Calculated properties

formula	system	theory	remark	result
the gas-phase oxidative addition Rh(C2H4)(acac) + H2S → RhH(C2H4)(acac)(SH)	acac: acetylacetonate	transition-state theory with Eckart tunneling on PW6B95-D3(BJ)//ωB97X-D3(BJ)	the same calculation in ωB97M-V missed its lab check on rates; in ωB97M-V at 300 °C it's limited by collisions, so only an upper bound; overstated, as the saddle lies below the reactants; may be far slower at low pressure	log₁₀ of the second-order rate constant (cm³ molecule⁻¹ s⁻¹) in the infinite-pressure limit at 100 °C -9.4; log₁₀ of the second-order rate constant (cm³ molecule⁻¹ s⁻¹) in the infinite-pressure limit at 200 °C -9.3; log₁₀ of the second-order rate constant (cm³ molecule⁻¹ s⁻¹) in the infinite-pressure limit at 300 °C -9.3; log₁₀ of the second-order rate constant (cm³ molecule⁻¹ s⁻¹) in the infinite-pressure limit at 400 °C -9.3
clean MgO(100) after replacing O with 2 F at 5.7 nm⁻²	recoil ejection of Mg from the surface, Mg launched straight out along the surface normal, E_recoil = 13.92 eV, 3×Mg-O + 2×Mg-F bonds, 2.27 Å under the highest atom, A = 1.41 nm², T = 0 K, one run	r2SCAN molecular dynamics	-	increase in potential energy at t = 51.69 fs 10.84 eV; increase in potential energy at t = 65.86 fs 11.10 eV; increase in potential energy at t = 82.29 fs 11.25 eV; increase in potential energy at t = 100 fs 11.86 eV; increase in potential energy at t = 118 fs 11.62 eV